With DFT (r2SCAN), we obtain for sodium iron sulfide (Na$_{7}$Fe$_{2}$S$_{6}$) [C2/m] a calculated least direct gap of 1.33 eV. With hybrid DFT (HSE06), we obtain for zincblende zinc monosulfide a calculated least direct gap of 3.28 eV, a density of 4.05 g/cm³ and an energy above competing phases of -604 meV/atom. When ZnS (F-43m) is measured, the band gap is 3.6 eV (sphalerite, at Γ) and the density is 4 g/cm³ (sphalerite, 298 K).